[PBEsol] tetragonal Hf4N3(100) surface (I4/mmm), thickness t = 4.5 Å: work function = 2.70 eV
[vdW-DF-cx] monoclinic Ni3Al4(001) surface (C2/m), thickness t = 9.1 Å: work function = 4.21 eV